DFT results

Zn₃Cu₁₃ in P6̄m2, Cd on the Zn site (site 2 of 2), 1 in 9 / r²SCAN / density of states within about 0.4 eV of the Fermi energy 0.273 states/eV per atom
MnCu₄Te₄ in I4̄2m, Fe on the Mn site, 1 in 4 / PET-OMat-S (machine-learned potential) / energy of substitution 0.71 eV
Hg3Zn2Te5 in Imm2, (100) surface, 8.9 Å film / HSE12 / computed Eg 1.93 eV
PtCa₂O₄ (100) surface in Pbam, 14.3 Å film / MACE-MPA-0+D3(BJ) (machine-learned potential) / specific surface energy 2.01 J m-2
Y6Zn3Si2Ge in C2/m / r²SCAN / average bond length from Si to its 8 closest atoms 3.060 Å / average bond length from Ge to its 8 closest atoms 3.071 Å
TiSnS4 in P21/c, (001) surface, 12.2 Å film / r²SCAN / specific surface energy -0.23 J m-2
AgYS₂ in P4̄2₁m / MS1 / effective mass of electrons 0.44 mₑ
PdCuZnAl in P4mm, (110) surface, 12.9 Å film / TASK (remark: doubtful) / density of states within about 0.2 eV of the Fermi energy 0.276 states/eV per atom
Zn₄YMg in P6/mmm, neutral Mg interstitial, 36-atom cell / HSE06 / density of states within about 0.4 eV of the Fermi energy 0.390 states/eV per atom
Ge₃Si₁₃ in Pmm2, Bi on the Ge site (site 3 of 3), 8.33% Bi / HSE06 / computed largest spacing between adjacent energy levels near the Fermi level 0.822 eV / computed HOMO-LUMO gap 0.000 eV
Ge2SbS3 in P21/m / HSE06 (remark: doubtful: it includes the strain energy of another functional's geometry) / E_f -0.14 eV/atom
Ni₅Rh₄ (100) surface in I4/mmm, 3.9 Å film / PBEsol+DMFT / largest paramagnetic-state d-shell local moment at long times 0.599 Bohr magnetons / highest instantaneous on-site magnetic moment of the d electrons 1.287 Bohr magnetons / QP mass enhancement 2.035
Zn₄SSe₂Te (112̄0) surface in R3m, 4.0 Å film / r2SCAN+D3(BJ) / electron affinity 2.95 eV
MgBaAsH (112̄0) surface in P3m1, 9.0 Å film / GGA-PBEsol / specific surface energy 0.80 J m-2
In₂MgAs₂ (0001) surface in P6₃/mmc, 8.6 Å film / HSE12s / density of states within about 0.2 eV of the Fermi energy 0.648 states/eV per atom
AlVSc₂O₆ in R3, N on the O site (site 2 of 2), 4.17% N / GGA-PBEsol / density of states within about 0.4 eV of the Fermi energy 0.319 states/eV per atom / spin polarization P close to the Fermi level 99.84 % / net spin magnetic moment per cell 7 Bohr magnetons / maximum site-projected spin moment 1.488 Bohr magnetons